Simulation summary

Si<sub>4</sub>O<sub>5</sub>N<sub>2</sub> with an amorphous structure, one HCl molecule
functional: transition-state theory on rev-vdW-DF2 on r2SCAN+rVV10 geometries
remark: not checked against measurements; a learned potential made the glass; for the intact gas, which may also react with the glass; uncertain by an order of magnitude or more; a real film may be far more permeable; in some cells a lower path may be missing, or the top is approximate, as no saddle converged
log10 of the permeability in mol/(m s Pa) (dilute gas, 25 °C, median over 5 cells): -62.3
log10 of the permeability in mol/(m s Pa) (dilute gas, 200 °C, median over 5 cells): -45.1
log10 of the permeability in mol/(m s Pa) (dilute gas, 400 °C, median over 5 cells): -36.4
log10 of the permeability in mol/(m s Pa) (dilute gas, 900 °C, median over 5 cells): -27.5

bixbyite diindium trioxide, nitrogen–fluorine defect pair (N<sub>O</sub>–F<sub>O</sub>), charge 0, C1 symmetry, atom: the defect's F, with 4 In and 2 O as neighbours
functional: DFT-r2SCAN
single-atom (Einstein) wavenumber (stiffest axis, with all other atoms held): 373 cm-1
single-atom (Einstein) wavenumber (middle axis, with all other atoms held): 265 cm-1
single-atom (Einstein) wavenumber (softest axis, with all other atoms held): 229 cm-1

gaseous Ba(OEt)2
functional: PBE0-D3(BJ)
Ba-O distance (centre to ligand): 2.253 Å
intrinsic atomic orbital charge on the central Ba: 1.95 e
Bader charge on the central Ba: 1.58 e

gas-phase reaction GeCl → Ge + Cl
functional: a collision-limit estimate on PBE0-D3(BJ)
remark: not checked against measurements
log10 of an upper bound on the high-pressure rate constant in s⁻¹ (200 °C): -28.9
log10 of an upper bound on the high-pressure rate constant in s⁻¹ (300 °C): -21.3
log10 of an upper bound on the high-pressure rate constant in s⁻¹ (400 °C): -15.9